According to r²SCAN+D3(BJ), Ti$_2$I$_5$Br (Amm2) (+1% biaxial strain in the (001) plane) has a total energy per atom referenced to zero strain of 0.765 meV/atom and a mean biaxial stress (tension positive) of 0.421 GPa. At the PBEsol level, CuTeBiSe (R3m) (remark: doubtful: the gap is so narrow that the bands may be inverted) shows a reciprocal of the direction-averaged inverse hole effective mass of 0.259 mₑ.